{"formula": "Al3As2Sb", "sg": "#156", "case": "biaxially strained by +2% in the (0001) plane", "xc": "PET-MAD-S 1.6 (machine-learned potential)", "Tr(κ_L)/3 at 300 K [W/(m·K)]": 36.02, "lattice thermal conductivity perpendicular to the c axis at 300 K [W/(m·K)]": 41.17, "lattice thermal conductivity κ_L along c at 300 K [W/(m·K)]": 25.73, "mean κ_lat of the monoisotopic crystal at T = 300 K [W/(m·K)]": 36.57}
{"formula": "AlGa4As2N3", "sg": "#1", "xc": "HSE06", "electron effective mass [mₑ]": 0.13}